Calculated properties

* amorphous-phase Ga₂O₃, Ga atom (neighbours O at 1.78, 1.80, 1.87 and 1.90 Å; nearest metal Ga at 2.99 Å; 2.41 Å from the defect) at interstitial H (charge +1; as a hydroxyl; nearest metals Ga at 2.4 Å, Ga at 2.4 Å, Ga at 2.8 Å, Ga at 3.0 Å and Ga at 3.3 Å): LAK on r2SCAN geometries (remark: such values missed their lab check; a learned potential made the glass) gallium-71 quadrupolar coupling C_Q 24.6 MHz, asymmetry parameter η of the electric field gradient tensor 0.64
* amorphous indium-gallium oxide (1:2 In:Ga), Ga atom (bonded to 4 O; 2.78 Å from the defect) at interstitial H (charge -1; as a hydroxyl; nearest metals Ga at 2.5 Å, In at 2.6 Å, Ga at 2.8 Å, In at 2.9 Å and Ga at 2.9 Å): HSE06 on r2SCAN geometries (remark: such values missed their lab check; a learned potential made the glass; metals trap two of the electrons, and in HSE06 such forms are almost never as stable as charge +1; includes a lasting rearrangement of the glass; the sign means little, as η is near 1) gallium-71 quadrupolar coupling C_Q -11.5 MHz
* amorphous gallium-zinc oxide (5:1 Ga:Zn), Ga atom (bonded to 4 O; 3.33 Å from the defect) at an O vacancy holding two H (charge 0; as two H on metals; the missing O was bonded to 2 Ga and 1 Zn; nearest metals Ga at 1.7 Å, Ga at 1.9 Å, Zn at 2.0 Å, Ga at 3.0 Å and Ga at 3.2 Å): LAK on r2SCAN geometries (remark: such values missed their lab check; a learned potential made the glass) gallium-71 quadrupolar coupling C_Q 21.4 MHz
* amorphous gallium-zinc oxide (2:1 Ga:Zn), Ga atom (neighbours O at 1.86, 1.90 and 1.90 Å; H at 1.55 Å; nearest metal Ga at 2.77 Å; 1.55 Å from the defect) at interstitial H (charge -1; as H on metal; nearest metals Ga at 1.5 Å, Zn at 2.4 Å, Ga at 2.5 Å, Ga at 2.9 Å and Ga at 3.3 Å): r²SCAN (remark: such values missed their lab check; a learned potential made the glass; usually not the lowest form at this charge) gallium-71 quadrupolar coupling C_Q -27.0 MHz, asymmetry parameter η of the electric field gradient tensor 0.40
* amorphous In-Ga-Zn-O (In:Ga:Zn = 2:3:1), Ga atom (bonded to 5 O; 3.65 Å from the defect) at interstitial H (charge +1; as a hydroxyl; nearest metals Ga at 2.5 Å, Zn at 2.6 Å, Zn at 2.8 Å, In at 2.9 Å and In at 2.9 Å): LAK on r2SCAN geometries (remark: such values missed their lab check; a learned potential made the glass) gallium-71 quadrupolar coupling C_Q -10.9 MHz
* amorphous In-Ga oxide (In:Ga = 3:1), Ga atom (bonded to 5 O; 3.04 Å from the defect) at an O vacancy with one H 2.6 Å away (charge -1; as H on metal; the missing O was bonded to 3 In; the metals nearest to the vacant site are In at 1.6 Å, In at 2.2 Å, In at 2.5 Å, In at 2.8 Å and Ga at 3.0 Å): r²SCAN (remark: such values missed their lab check; a learned potential made the glass; it may ionize in a larger cell; metals trap two of the electrons, and in HSE06 such forms are almost never as stable as charge +1) gallium-71 quadrupolar coupling C_Q 22.7 MHz, asymmetry parameter η of the electric field gradient tensor 0.53
* amorphous In-Ga-Zn-O (In:Ga:Zn = 1:4:1), Ga atom (bonded to 4 O at 1.81 to 1.89 Å) (the 2nd highest in coupling of 4 such), defect-free, melt-quenched sample 3: r²SCAN (remark: such values missed their lab check; a learned potential made the glass) gallium-71 quadrupolar coupling C_Q 21.5 MHz, asymmetry parameter η of the electric field gradient tensor 0.38
* amorphous indium-gallium oxide (1:5 In:Ga), Ga atom (bonded to 4 O; to 5 O without the defect; 3.41 Å from the defect) at interstitial H (charge +1; as a hydroxyl; nearest metals Ga at 2.4 Å, Ga at 2.6 Å, Ga at 2.9 Å, Ga at 2.9 Å and In at 3.1 Å): HSE06 on r2SCAN geometries (remark: such values missed their lab check; a learned potential made the glass; includes a lasting rearrangement of the glass) gallium-71 quadrupolar coupling C_Q -20.5 MHz
* amorphous Ga-Zn oxide (Ga:Zn = 1:2), Ga atom (bonded to 5 O and 1 H; to 5 O without the defect; 1.72 Å from the defect) at interstitial H (charge -1; as H on metal; nearest metals Zn at 1.7 Å, Ga at 1.7 Å, Zn at 2.7 Å, Zn at 3.0 Å and Zn at 3.1 Å): LAK on r2SCAN geometries (remark: such values missed their lab check; a learned potential made the glass; usually not the lowest form at this charge) gallium-71 quadrupolar coupling C_Q 16.2 MHz
* amorphous gallium-zinc oxide (1:1 Ga:Zn), Ga atom (bonded to 4 O at 1.80 to 1.87 Å) (the higher in coupling of 2 such), defect-free, melt-quenched sample 7: r²SCAN (remark: such values missed their lab check; a learned potential made the glass) gallium-71 quadrupolar coupling C_Q -11.9 MHz, asymmetry parameter η of the electric field gradient tensor 0.54
* amorphous indium-gallium oxide (2:1 In:Ga), Ga atom (bonded to 5 O; 3.86 Å from the defect) at an O vacancy holding one H (charge +1; as H on metal; the missing O was bonded to 4 In; nearest metals In at 2.2 Å, In at 2.2 Å, In at 2.4 Å, In at 2.6 Å and In at 3.6 Å): LAK on r2SCAN geometries (remark: such values missed their lab check; a learned potential made the glass) gallium-71 quadrupolar coupling C_Q -23.1 MHz
* amorphous In-Ga-Zn-O (In:Ga:Zn = 1:2:1), Ga atom (bonded to 4 O; 3.40 Å from the defect) (the lower in coupling of 2 such) at an O vacancy (charge +2; the missing O was bonded to 1 In, 1 Ga and 1 Zn; nearest metals Ga at 1.9 Å, Zn at 2.1 Å, In at 3.0 Å, In at 3.1 Å and In at 3.4 Å): HSE06 on r2SCAN geometries (remark: such values missed their lab check; a learned potential made the glass; the structure isn't a minimum in HSE06; includes a lasting rearrangement of the glass) gallium-71 quadrupolar coupling C_Q -10.2 MHz
* amorphous In-Ga-Zn-O (In:Ga:Zn = 3:2:1), Ga atom (bonded to 4 O; 2.64 Å from the defect) at interstitial H (charge -1; as a hydroxyl; nearest metals Ga at 2.6 Å, Ga at 2.6 Å, In at 2.6 Å, Ga at 2.6 Å and In at 2.7 Å): HSE06 on r2SCAN geometries (remark: such values missed their lab check; a learned potential made the glass; it may ionize in a larger cell; metals trap two of the electrons, and in HSE06 such forms are almost never as stable as charge +1) gallium-71 quadrupolar coupling C_Q -24.4 MHz